Calculated properties

SiF₃N(CH₃)₂* → N(CH₃)₂* + SiF₃* on Si-terminated PtSi(011) (lattice parameters b < a < c)
functional: harmonic transition-state theory on r2SCAN+rVV10//rev-vdW-DF2
remark: the same calculation in rev-vdW-DF2 missed its lab check on barriers
log10 k_fwd (s⁻¹) at 200 °C: 8.7
log10 k_fwd (s⁻¹) at 300 °C: 9.3
log10 k_fwd (s⁻¹) at 400 °C: 9.7
log10 of the backward rate constant in site⁻¹ s⁻¹ at 300 °C and unit coverages: -0.1
reactive sticking coefficient at 300 °C (log10): -0.3

amorphous InGaZnO4, Ga atom (neighbours O at 1.86, 1.90 and 1.90 Å; H at 1.54 Å; nearest metal Ga at 3.16 Å; 1.54 Å from the defect) at an O vacancy holding one H (charge -1; as H on metal; the missing O was bonded to 1 In and 2 Ga; nearest metals Ga at 1.5 Å, Zn at 1.6 Å, Zn at 2.3 Å, Ga at 2.5 Å and Ga at 3.0 Å)
functional: DFT-r2SCAN
remark: such values missed their lab check; a learned potential made the glass; metals trap two of the electrons, and in HSE06 such forms are almost never as stable as charge +1
⁷¹Ga quadrupole coupling C_Q (eQV_zz/h): -27.2 MHz
electric field gradient asymmetry parameter: 0.35

aqueous oxidation of the Si-Si bond of SiH-Si under the dimer of a nine-atom cage cut from Si(100) and capped with H (a cluster model of silicon) by HO2⁻, reactants plus 3 explicit H2O, etchant conc. 1 M, multistep oxidative route
functional: ωB97M-V/SMD//B3LYP-D4
remark: this method missed its lab check; the vibrations don't confirm a saddle
ΔG_TS1 relative to the sum of the isolated reactants (Si–O bond making, T = 25 °C): 29.2 kJ mol⁻¹

HF-mediated Si–N bond breaking with H₃O⁺ participation in the Si(NH₂)₂F-NH₂ cluster model of SiN_x in aqueous media, explicit solvation by 3 extra waters, 1 molar etchant in preassociated form, associative channel, distinct from the lowest channel identified
functional: ωB97M-V/SMD//B3LYP-D4
remark: this method missed its lab check; ωB97M-V's Si-N barriers are far below those from measured etch rates
activation free energy at 25 °C (largest rise from the reactants or any earlier minimum): 51.9 kJ mol⁻¹

an O vacancy in amorphous In-Ga-Zn oxide (In:Ga:Zn = 2:3:1), mean over O sites bonded to 1 In + 1 Ga + 2 Zn
functional: DFT-r2SCAN
remark: a learned potential made the glass; not checked against measurements
energy referenced to the average over O sites, charge +2: 0.02 eV

bare Mo(110), Si atom (in SiH2; bonded to 2 H, and to 4 Mo of the surface) of the adsorbed product of the step SiH2Cl* → SiH2* + Cl* (earlier: SiH2Cl2 dissociates at its bond to Cl), coverage 0.89 per nm²
functional: PBEsol ΔSCF on r2SCAN+rVV10 geometries
remark: its lab check passed, but had no case like this; the product may have lower forms
Si 2p3/2 XPS peak position on a Fermi-referenced binding-energy scale calibrated with one measured line: 99.29 eV

trimethyl(pyrrolidino)silane adsorbed on diamond(100)-(2×1), with one H on each dimer atom, intact molecule, surface coverage 0.99 nm^-2
functional: r2SCAN+rVV10
remark: not checked against measurements
adsorption energy, defined as E(adsorbate/surface) − E(surface) − E(free adsorbate): -0.63 eV

beta-gallium oxide (C2/m, No. 12), Ga-site Al complexed with a Ga vacancy, charge -1, spin 1, on the Ga site with 4 O at a mean 1.84 Å and the Ga site with 4 O at a mean 1.84 Å, about C2h symmetry, nucleus: O with 2 Ga at 1.97 Å, with the most spin, mean of 2 alike
functional: DFT-HSE06
¹⁷O isotropic hyperfine coupling constant: -23.8 MHz
axial component of the ¹⁷O hyperfine tensor, (A∥ − A_iso)/2: -67.6 MHz
eQV_zz/h at the ¹⁷O nucleus: -14.6 MHz
asymmetry parameter η: 0.31
spin-up minus spin-down electron count in the atom's Voronoi cell: 0.930 electrons
PAW-sphere s spin population of the atom: 0.013 electrons

gas-phase reaction Ti(OEt)4 → Ti(OEt)3 + OEt
functional: a collision-limit estimate on PBE0-D3(BJ)
remark: not checked against measurements
log10(k∞,max/s⁻¹) at 200 °C: -20.3
log10(k∞,max/s⁻¹) at 300 °C: -13.0
log10(k∞,max/s⁻¹) at 400 °C: -7.9

Sb-for-Ge substitution in suspended single-layer GeSe with puckered (phosphorene-like) structure
functional: DFT-HSE06
remark: such values missed their lab check
(1+/1−) CTL above the VBM: 1.04 eV
(1+/1−) CTL below the CBM: 0.87 eV
ε(+1/-1) − E_vac: -4.08 eV

lanthanum-doped ZrO₂, monoclinic P21/c polymorph, 6.25% cation-site substitution, 1.56% of O sites vacant as compensation, on a (001) polar-phase template at +2% epitaxial strain, in its own energetically favored orientation, one Zr₃₀La₂O₆₃ quasirandom configuration
functional: DFT-r2SCAN
remark: not checked against measurements
average low-frequency dielectric constant at constant strain: 21.2
low-frequency clamped dielectric constant normal to the film, long and twofold axes in-plane: 24.0
orientationally averaged ε_∞: 4.79
smallest principal static relative permittivity, strain-clamped: 18.0
intermediate principal value of the clamped static dielectric tensor: 21.6
highest principal static k value at fixed strain: 24.0

amorphous In-Ga-Zn-O (In:Ga:Zn = 1:3:2), Ga atom (bonded to 4 O at 1.81 to 1.87 Å), sample 3, generated by quenching, no defect introduced
functional: DFT-r2SCAN
remark: such values missed their lab check; a learned potential made the glass
⁷¹Ga quadrupole coupling C_Q (eQV_zz/h): -19.4 MHz
electric field gradient asymmetry parameter: 0.45

extra Zn atom in hydrogenated amorphous silicon carbide (SiC:H) with 42% H, q = 0 e, averaged over the simulation cells
functional: DFT-r2SCAN
remark: the glass is a bond-switching model
total magnetization at the diffusion saddle point: 0 Bohr magnetons
Zn nearest-neighbor distance at the top of the migration barrier: 1.96 Å
distortion energy of the amorphous matrix at the saddle point for migration: 2.40 eV

clean Si(001)-2×1, with one P atom in the nearest like top site that isn't bonded to the site, reaction AsH3(g) → AsH2* + H* (dissociative adsorption) at the two atoms of one dimer (bare Si and bare Si), 2.36 nm² cell
functional: RPBE//r2SCAN+rVV10
remark: r2SCAN+rVV10 missed its lab check on barriers; the adsorbed state is at another site
energy barrier measured from the adsorbed state: 0.57 eV

non-crystalline SiO₂ with 4.1 surface OH groups per square nanometer, RuO4 adsorbed on a full inhibitor layer of benzotriazole (bound by benzotriazole + OH* → C6H4N3* + H2O; 2.1 per nm²), 1.45 nm² surface unit cell
functional: rev-vdW-DF2//r2SCAN+rVV10
remark: not checked against measurements; one patch of a glass that a learned potential made; the slab has a lower form
ΔE_ads for the molecularly adsorbed state (negative = stable): -0.51 eV

the reaction Mo(N(CH3)2)2(NH2)* → Mo(HN(CH3)2)(N(CH3)2)(NH)* on Mo/N-terminated β-Mo2N(001)
functional: RPBE//rev-vdW-DF2
transition-state energy relative to the adsorbed reactant: 1.12 eV